{"formula": "ThMn2Ge2", "sg": "I4/mmm, No. 139", "xc": "r²SCAN", "volume [Å³/atom]": 18.9}
{"formula": "ZnBeO2", "sg": "I-42d, No. 122", "xc": "r²SCAN", "volume [Å³/atom]": 9.0}
{"formula": "ZrAuIn", "sg": "F-43m, No. 216", "xc": "r2SCAN+rVV10", "volume [Å³/atom]": 22.3}
{"formula": "Nb8Ru", "sg": "I4/mmm, No. 139", "xc": "r²SCAN", "volume [Å³/atom]": 17.4}
{"formula": "Mn2GaGe", "sg": "P21", "xc": "r²SCAN", "volume [Å³/atom]": 14.5}
{"formula": "Ba2Mg", "sg": "I4/mmm, No. 139", "xc": "vdW-DF3-opt2", "volume [Å³/atom]": 46.9}
{"formula": "Zr2NiAs", "sg": "P2_1/m, No. 11", "xc": "r2SCAN+rVV10", "volume [Å³/atom]": 17.5}
{"formula": "Zr2TcRu", "sg": "Fm-3m, No. 225", "xc": "r²SCAN", "volume [Å³/atom]": 17.4}
{"formula": "Nb2Ni3Se8", "sg": "Pbam, No. 55", "xc": "r²SCAN", "volume [Å³/atom]": 21.6}
{"formula": "Mg2CdWO6", "sg": "R3, No. 146", "xc": "r²SCAN", "volume [Å³/atom]": 11.3}
{"formula": "HgTl2In", "sg": "Cmmm, No. 65", "xc": "r²SCAN", "volume [Å³/atom]": 28.4}
{"formula": "HfSi2O6", "sg": "P4_2/mnm, No. 136", "xc": "r²SCAN", "volume [Å³/atom]": 9.3}